Computed values

Within TM, a neutral tellurium-on-arsenic antisite defect (Te_As) (site 2 of 2) in La₆BiAs₃Te₂ (space group #2) (36-atom cell, μ_i = μ_i(pure element)) (remark: doubtful: it includes the strain energy of another functional's geometry) is found to have an E_form of -0.08 eV.
A neutral sulfur-on-selenium antisite defect (S_Se) in HfSn₃S₆Se₂ (space group #12) (24-atom cell, μ_i = μ_i(pure element)) was studied in DFT-PBEsol, where its E_form equals -0.25 eV.
Within MACE-MPA-0 (machine-learned potential), a neutral missing oxygen atom (v_O) (site 2 of 3) in strontium iridium copper oxide (SrIrCuO₅) (space group #15) (32-atom cell, μ_i = μ_i(pure element)) is found to have an E_form of 1.91 eV.
Within MACE-MPA-0 (machine-learned potential), a neutral niobium-on-lead antisite defect (Nb_Pb) in lead hafnium niobium oxide (Pb₂HfNbO₆) (space group #107) (30-atom cell, μ_i = μ_i(pure element)) is found to have an E_form of 0.37 eV.
Within DFT-HSE06, a neutral Fe vacancy in FeAl2 (space group Fddd) (48-atom cell, Fe-rich) (remark: doubtful: it includes the strain energy of another functional's geometry) is found to have an E_form of 1.46 eV.
Within DFT-HSE06, a neutral missing chromium atom (Va_Cr) (14-fold site) in intermetallic V₂Cr₃ (space group #139) (25-atom cell, V-rich growth conditions) (remark: doubtful: it includes the strain energy of another functional's geometry) is found to have an E_form of 3.53 eV.
A neutral Pd vacancy in LaPd3S4 (space group Pm-3n) (32-atom cell, from the pure elements) was studied in optB88-vdW (remark: doubtful: it includes the strain energy of another functional's geometry), where its E_form equals 0.89 eV.
A neutral missing sulfur atom (v_S) (site 5 of 8) in hafnium zirconium titanium sulfide (Hf₂ZrTiS₈) (space group #156) (36-atom cell, μ_i = μ_i(pure element)) was studied in SevenNet-l3i5+D3(BJ) (machine-learned potential), where its E_form equals 3.51 eV.
A neutral missing phosphorus atom (v_P) in AsP₃ (space group #146) (36-atom cell, As-rich growth conditions) was studied in DFT-HSE06 (remark: doubtful: it includes the strain energy of another functional's geometry), where its E_form equals 2.20 eV.
Within r²SCAN+rVV10, a neutral single vacancy (v_P) (site 4 of 4) in P (space group #38) (24-atom cell, μ_i = μ_i(pure element)) is found to have an E_form of 1.77 eV.
Within OFR2, the neutral lithium self-interstitial (Liᵢ) in lithium magnesium ruthenium oxide (Li₂MgRuO₄) (space group #10) (32-atom cell, μ_i = μ_i(pure element)) (remark: doubtful: it includes the strain energy of another functional's geometry) is found to have an E_form of -0.72 eV.
A neutral missing yttrium atom (v_Y) (next to 8 Ni and 6 Y) in intermetallic Y₃Ni₂Zn (space group #123) (24-atom cell, μ_i = μ_i(pure element)) was studied in DFT-r2SCAN, where its E_form equals 2.42 eV.